Calculated properties

DFT-PBE predicts that IrPt2 (space group Immm) (+2% biaxial strain in the (001) plane) (remark: doubtful: the average over energy may be far from the value at the Fermi level itself, and can even change the other way) has a density of states within about 0.2 eV of the Fermi energy of 1.747 states/eV per atom.